## TaTiN2 (No. 141), F bound to the N vacancy
r2SCAN results
remark: not checked against measurements; the real crystal is probably full of vacancies, unlike this ideal one
log₁₀ cv for 50% F trapping at 100 °C (cv in vacancies per host atom): -44.3
log₁₀ cv for 50% F trapping at 400 °C (cv in vacancies per host atom): -24.8
log₁₀ cv for 50% F trapping at 800 °C (cv in vacancies per host atom): -15.7

## zirconium monocarbide (No. 225), F bound to the C vacancy
r2SCAN results
remark: not checked against measurements
log₁₀ cv for 50% F trapping at 100 °C (cv in vacancies per host atom): -56.5
log₁₀ cv for 50% F trapping at 400 °C (cv in vacancies per host atom): -30.9
log₁₀ cv for 50% F trapping at 800 °C (cv in vacancies per host atom): -19.0

## molybdenum monocarbide (No. 187), F bound to the Mo vacancy
PBEsol on rescaled r²SCAN geometries results
remark: not checked against measurements
log₁₀ cv for 50% F trapping at 100 °C (cv in vacancies per host atom): -52.8
log₁₀ cv for 50% F trapping at 400 °C (cv in vacancies per host atom): -29.6
log₁₀ cv for 50% F trapping at 800 °C (cv in vacancies per host atom): -18.8

## molybdenum disilicide (No. 139), F bound to the Si vacancy
RPBE on rescaled r²SCAN geometries results
remark: not checked against measurements
log₁₀ cv for 50% F trapping at 100 °C (cv in vacancies per host atom): -55.2
log₁₀ cv for 50% F trapping at 400 °C (cv in vacancies per host atom): -30.7
log₁₀ cv for 50% F trapping at 800 °C (cv in vacancies per host atom): -19.3